Calculated properties

Compound	Space group	System	Method	Remark	Result
A15 Nb₃Ir	-	r2SCAN structure	PBEsol + Boltzmann transport with a constant relaxation time	the same calculation in r2SCAN missed its lab check on Hall coefficients for a constant mean free path; the mean Hall coefficient's sign depends on the scattering that is assumed	ordinary Hall coefficient R0 in the weak-field limit at 295 K (negative for electron-like carriers) -0.284 ×10⁻¹⁰ m³/C
dissociation of [CoCl₂(H₂O)₄]⁺ into [CoCl₂(OH)(H₂O)₃] and H⁺ in aqueous solution	-	-	ωB97M-V/SMD//B3LYP-D4 with 12 explicit outer waters plus a DLPNO-CCSD(T) correction found without them	the same calculation in ωB97M-V/SMD missed its lab check; the method's mean absolute error on like measurements is 1.9 log units; a large T1 diagnostic; a species often fell apart among outer waters	acid ionization constant (pK_a) at 25 °C 5.1
Al–ligand bond breaking on Al-terminated Al₃Ti(110) (Al(CH₃CH(CH₂)CH₃)(CH₃)* → Al(CH₃CH(CH₂)CH₃)* + CH₃*)	-	-	harmonic transition-state theory on rev-vdW-DF2	this method missed its lab check on barriers; no saddle, as the path falls straight to the products	decadic logarithm of the forward rate coefficient in s⁻¹ at 200 °C 11.5; decadic logarithm of the forward rate coefficient in s⁻¹ at 300 °C 11.6; decadic logarithm of the forward rate coefficient in s⁻¹ at 400 °C 11.7; common logarithm of the rate constant of the back reaction in s⁻¹ per site, at 300 °C and unit coverages 11.2
the gas-phase reaction Pd(PF3)3 → Pd(PF3)2 + PF3	-	-	a collision-limit estimate on PBE0-D3(BJ)	not checked against measurements	upper bound on log10(k∞/s⁻¹) at 200 °C 6.5; upper bound on log10(k∞/s⁻¹) at 300 °C 8.5; upper bound on log10(k∞/s⁻¹) at 400 °C 9.8
gaseous GeH2(AsH3)	-	name: (arsine)dihydridogermanium	ωB97M-V//ωB97X-D3(BJ)	-	contribution of germanium 4p atomic orbitals to the molecular orbital holding the excess electron in the rearranged anion 51 %; contribution of arsenic 4p atomic orbitals to the molecular orbital holding the excess electron in the rearranged anion 34 %; contribution of hydrogen 1s atomic orbitals to the molecular orbital holding the excess electron in the rearranged anion 8 %; contribution of germanium 4s atomic orbitals to the molecular orbital holding the excess electron in the rearranged anion 4 %; √⟨r²⟩ for the orbital holding the added electron in the rearranged anion 2.7 angstrom
InGaZnO₄ (IGZO)	P2/m	pair made of a substitutional Mg impurity at the Zn site and a substitutional W impurity at the In site (MgZn–WIn), Ga and Zn ordered in rows, charge +3, on the In site with 6 O at 2.15 to 2.21 Å, atom: Mg with 5 O at 1.95 to 2.12 Å, part of the defect	r2SCAN ΔSCF	such values missed their lab check, which had only other elements; the frozen core may make Mg's shifts 10 to 20% too large	ΔEB(Mg 2p) relative to Mg_Zn (q = 0) 0.91 eV; initial-state contribution to the Mg 2p core-level shift relative to substitutional Mg on the Zn site in charge state 0 0.91 eV; core-hole screening contribution to the Mg 2p binding-energy shift with respect to substitutional Mg_Zn with charge 0 0.00 eV
amorphous In-Ga-Zn oxide (In:Ga:Zn = 10:1:1)	-	O atom (bonded to 3 In and 1 Zn; 3.93 Å from the defect) at an O vacancy (charge +2; the missing O was bonded to 4 In; nearest metals In at 2.2 Å, In at 2.5 Å, In at 2.6 Å, In at 2.6 Å and In at 3.7 Å)	DFT-r2SCAN	not checked against measurements; a learned potential made the glass; without the cell's charged background, about 0.2 eV higher per unit of positive charge; with the core hole its sign may differ	initial-state contribution to the O 1s binding energy shift from the average over O atoms in the defect-free film 0.07 eV; defect-induced initial-state shift in the O 1s binding energy of the same atom 0.15 eV
the reaction RuCp2(g) + 2.024 Al(CH3)3(g) → RuAl(s) + 1.024 Al(CH3)2Cp(g) + 4/3 CpH(g) + 47/21 CH4(g)	-	-	ωB97M-V with measured sublimation enthalpies and rev-vdW-DF2's formation energy of the solid	this method missed its lab check	ΔHr at 298 K -1.75 eV
Mn(MeCp)(CO)3 adsorbed on bare Cu(111)	-	coverage 1.14 per nm², intact	r2SCAN+rVV10	-	net Bader charge of the adsorbate -0.08 e; Φ(with adsorbate) − Φ(without adsorbate) -0.75 eV
SiH₂I₂(ads) on bare β-phase Ga₂O₃(010)	-	coverage 0.73 per nm², reacted: split into SiH2 (on O) and 2 × I (on Ga), 2 I-Si bonds opened	ωB97M-V//r2SCAN+rVV10	not checked against measurements; the surface is metastable, as it has a lower form; other products may be lower	E_ads for reactive adsorption from the gas phase (negative if exothermic) -5.18 eV
gaseous Si(SiH3)F3	-	name: trifluoro(silyl)silane	ωB97M-V//ωB97X-D3(BJ)	-	contribution of silicon 3p atomic orbitals to the molecular orbital that loses an electron on vertical ionization 48 %; contribution of fluorine 2p atomic orbitals to the molecular orbital that loses an electron on vertical ionization 23 %; contribution of hydrogen 1s atomic orbitals to the molecular orbital that loses an electron on vertical ionization 12 %; contribution of silicon 3s atomic orbitals to the molecular orbital that loses an electron on vertical ionization 10 %; fraction of the orbital vacated by vertical ionization not spanned by the occupied free-atom shells 7 %; root-mean-square orbital radius r_rms of the electron removed by vertical ionization 1.8 angstrom
gas-phase reaction AlMeF2 → AlMeF + F	-	-	a collision-limit estimate on ωB97M-V//PBE0-D3(BJ)	not checked against measurements	upper bound on log10(k∞/s⁻¹) at 200 °C -55.5; upper bound on log10(k∞/s⁻¹) at 300 °C -42.7; upper bound on log10(k∞/s⁻¹) at 400 °C -33.8